{"compound": "Al6As5Sb", "space_group": "Pm", "method": "MACE-MPA-0+D3(BJ) (machine-learned potential)", "B_0 [GPa]": 83}